When Nb7W (I4/mmm) is calculated with PET-OMat-S (machine-learned potential), the volume is 18 Å³ per atom.
We ran GGA-PBEsol on Br3CsMn (P6_3/mmc, #194) (-2% biaxial strain in the (0001) plane) (remark: not the ground state) and found that its lattice constant a is 7.393 Å, its lattice constant c is 6.440 Å, its density is 4.657 g/cm³, its mean distance to the nearest neighbour is 2.858 Å, its shortest distance from Mn to its first shell of neighbours is 2.648 Å and its longest distance from Mn to its first shell of neighbours is 2.648 Å. As measured, unstrained Br3CsMn (CsNiCl3 type, P63/mmc) has a = 7.609 Å and a density of 4.3 g/cm³ (298 K, pycnometry).